Simulation summary

- PtPd6Si (R-3): r2SCAN field gradient Vzz (Pd) 7.61 ×10²¹ V/m², field gradient's asymmetry (Pd) 0.15, quadrupole coupling size (Pd) 122 MHz, highest NQR line (Pd) 36.3 MHz, field gradient Vzz (Si) -2.34 ×10²¹ V/m², field gradient's asymmetry (Si) 0.00